Simulation summary

| Formula | Space group | System | Functional | Remark | Result |
|---|---|---|---|---|---|
| ordered MnSb₀.₇₅As₀.₂₅ | P6̄m2 | - | r2SCAN | - | site moments (As) -0.17 μB |
| SnB₂O₃F₂(101̄0) slab | P31m | terminated by half a layer of SnO, with BF beneath | r2SCAN | - | surface energy 0.46 J/m2 |
| AlTi₂O | P6₃/mmc | isolated Bi impurity | r2SCAN | it replaces Al | heat of solution at saturation 0.80 eV; change of volume 7.2 Å³ per solute atom |
| VMg₂BiO₆(110) slab | Cmcm | MgO-terminated, with 2 O beneath, from the bulk band edges | HSE06 | - | ionization energy 7.21 eV |
| ordered Hf₀.₅Zr₀.₅O₂ | Pc | F_{O}–Si_{Hf}, compositionally ordered alloy | r2SCAN | - | metastable transition level above valence band (+1/0) 4.33 eV; metastable transition level above valence band (0/-1) 4.10 eV |
| BaSc2Si3O10 | P21/m | P on Si's site, site 4f at 0.3 0.55 0.71, in the growth that favours it most | r²SCAN with HSE06 band edges | further charges may be stable | formation energy with Fermi level at valence band top (charge +1) -3.37 eV |
| GdBr2Cl | C2/m | - | r²SCAN+rVV10 | - | layer thickness between outermost nuclei 3.23 Å; layer spacing in the crystal 6.28 Å; shortest contact between layers 3.87 Å |
| quartz-type BAsO4 | P3121 | N on O's site, site 6c at 0.13 0.72 0.29, in the growth that favours it most | r²SCAN with HSE06 band edges | - | formation energy with Fermi level at valence band top (charge +1) 2.86 eV; formation energy with Fermi level at valence band top (charge 0) 4.23 eV; formation energy with Fermi level at valence band top (charge -1) 7.57 eV |
| TiSe₂O₆ | P2₁/c | Al_{Ti}, at the allowed chemical potentials that minimize its formation energy | r²SCAN with HSE06 band edges | - | formation energy with Fermi level at valence band top (charge +1) 1.15 eV; formation energy with Fermi level at valence band top (charge -1) 2.25 eV |
| beta-AlCaNaF₆(101̄0) slab | - | F-terminated, with F, F and Na beneath, from the bulk band edges | r2SCAN | - | ionization energy 9.95 eV |
| BaNb2O6 | Pbam | K on Ba's site | r²SCAN with HSE06 band edges | - | unpaired electrons (charge +2) 1; unpaired electrons (charge +1) 0.00; unpaired electrons (charge 0) 1; unpaired electrons (charge -1) 0.00 |
| 6H-zinc monosulfide | - | V_{Zn}, 2b site (1/3, 2/3, 0.83), under the growth conditions most favorable for the defect | r²SCAN with HSE06 band edges | further charges may be stable | formation energy with Fermi level in mid gap 1.08 eV |